| Crystal | Space group | Case | Functional | Remark | Result | experimental value |
|---|---|---|---|---|---|---|
| Y₂SnC | R-3m | - | PBEsol | - | elastic Debye temperature θD 348.9 K | - |
| Si₇C | Amm2 | same cell size and shape as Ge₇C | PBEsol | - | DOS within ~0.2 eV of EF 0.083 states/eV per atom | - |
| Ti₂Nb₄N₃ | Cm | - | PBEsol | - | ΔHf -1.22 eV per atom | - |
| HfNb₂Pt | P4₂/mmc | - | r2SCAN | - | phonon contribution to the basal-plane electrical resistivity at 300 K 57.05 μΩ·cm; ρph(300 K) along c 29.32 μΩ·cm; electron-phonon coupling constant λ 0.421; electronic mean free path ℓ at 300 K 4.508 nm | - |
| Co₄CuAgAl₄ | Pm | - | EAM (force field) | doubtful: it relaxed to a cell whose proportions differ from the given one's by over 8% | incompressibility 110 GPa | - |
| GaAl₂P₃ | I-4m2 | biaxially strained by +2% in the (001) plane | MS-B86bl | - | mean atomic volume 21.2 Å^3/atom | - |
| As₂O₃ | P31c | at p = 2.5 GPa | r2SCAN | - | unit-cell edge length a 7.587 Å; c-axis length 5.538 Å; volumetric mass density 4.761 g/cm³; average distance from each atom to its closest neighbor 1.799 Å; minimum first-shell coordination distance d_min of O 1.793 Å; longest O–X distance (X = first-shell neighbor) 1.855 Å | As2O3 (cubic, Fd-3m) at ambient pressure: density = 3.865 g/cm³ |
| HfTi3Zn2 | P-3m1 | on the lattice of HfTi3Al2 | PBEsol | - | average distance from each atom to its closest neighbor 2.695 Å; ⟨dNN⟩ (Zn site, 11-fold coordination) 2.860 Å | - |